Simulation summary

## Sr₂N₂I (space group C2/c, No. 15), point defect O_{N}, 1/12 substitution
DFT-HSE06 results
remark: doubtful: the cells may differ in a second way, such as a distortion that only some of them made, so their differences needn't come from the stated change
substitutional energy: -2.27 eV

## MnCo₂Sn (space group Fm3̄m, No. 225), point defect Nb_{Sn}, 1/8 substitution
DFT-r2SCAN results
substitutional energy: -0.60 eV

## TlIn₄I₅ (space group C2/m, No. 12), point defect Cd_{In} (site 2 of 2), 1/12 substitution
DFT-PBEsol results
substitutional energy: 0.84 eV

## TaAt₄ (space group C2/m, No. 12), point defect I_{At} (site 3 of 3), 1/24 substitution
rev-vdW-DF2 results
remark: doubtful: it includes the strain energy of another functional's geometry
substitutional energy: -0.52 eV

## Cr3Si-type trimolybdenum silicide, point defect Ti_{Si}, 1/8 substitution
DFT-HSE06 results
remark: doubtful: it includes the strain energy of another functional's geometry
substitutional energy: 1.32 eV

## stannite Cu₂HgSnTe₄, point defect Mn_{Hg}, 1/4 substitution
DFT-HSE06 results
remark: doubtful: it includes the strain energy of another functional's geometry
substitutional energy: -0.83 eV

## TaW₃S₇Te (space group P1, No. 1), point defect Br_{S} (site 3 of 7), 1/14 substitution
MACE-MPA-0 (machine-learned potential) results
remark: doubtful: it includes the strain energy of another functional's geometry
substitutional energy: 0.72 eV

## Mg₃CdS₄ (space group P4̄3m, No. 215), point defect Te_{S}, 1/16 substitution
DFT-HSE06 results
substitutional energy: 1.20 eV

## Mg₃ZnO₄ (space group Cm, No. 8), point defect Li_{Mg} (site 1 of 3), 1/12 substitution
DFT-r2SCAN results
substitutional energy: 3.92 eV

## magnesium orthovanadate (space group Cmce, No. 64), point defect Se_{O} (site 1 of 3), 1/16 substitution
WC results
remark: doubtful: it includes the strain energy of another functional's geometry
substitutional energy: 5.06 eV

## SrPdAgGe₂ (space group I4̄m2, No. 119), point defect Zn_{Pd}, 1/5 substitution
DFT-PBEsol results
substitutional energy: 0.60 eV

## Y₃Sc₂InN₆ (space group Cm, No. 8), point defect C_{N} (next to 2 In, 3 Sc and 1 Y), 1/12 substitution
DFT-PBEsol results
substitutional energy: 3.61 eV

## W₂IrCo (space group P4/mmm, No. 123), point defect Fe_{Co}, 1/8 substitution
BEEF-vdW results
remark: doubtful: it includes the strain energy of another functional's geometry
substitutional energy: 0.29 eV

## Sr2SnO4 (space group Cmce), Cd substituting for Sr, 1 in 8
SevenNet-l3i5 (machine-learned potential) results
substitutional energy: 4.10 eV

## dititanium carbide (space group I4₁/amd, No. 141), point defect O_{C}, 1/8 substitution
DFT-HSE06 results
substitutional energy: -3.01 eV

## SrAuP (space group P6̄m2, No. 187), point defect Ag_{Sr} (site 1 of 2), 1/12 substitution
r2SCAN+SOC results
remark: doubtful: it includes the strain energy of another functional's geometry
substitutional energy: 3.42 eV

## In₅GaSb₆ (space group Pmm2, No. 25), point defect Cd_{In} (site 1 of 3), 1/20 substitution
DFT-PBEsol results
remark: doubtful
substitutional energy: 0.31 eV

## Ba4GeP (space group Fddd), Si substituting for Ge, 1 in 4
DFT-r2SCAN results
substitutional energy: 0.55 eV

## modified spinel magnesium orthosilicate, point defect Na_{Mg} (site 1 of 3), 1/8 substitution
DFT-PBEsol results
substitutional energy: 4.49 eV

## 2H-tungsten diselenide, point defect Lu_{W}, 1/8 substitution
r2SCAN+D3(BJ) results
substitutional energy: -0.19 eV

## CaCo₂BP (space group I4mm, No. 107), point defect Mn_{Co}, 1/10 substitution
DFT-PBEsol results
substitutional energy: 0.34 eV

## Ag₂HgSe₂ (space group P1̄, No. 2), point defect Zn_{Ag}, 1/14 substitution
rMS-RPBEl results
remark: doubtful: it includes the strain energy of another functional's geometry
substitutional energy: 0.52 eV

## V₆RhGa (space group Pm3̄, No. 200), point defect Ag_{Rh}, 1/4 substitution
PET-OMat-S (machine-learned potential) results
substitutional energy: 2.37 eV

## Sc₆RuTe₂ (space group P31m, No. 157), point defect Hf_{Sc} (11-fold site), 1/18 substitution
DFT-r2SCAN results
substitutional energy: 0.77 eV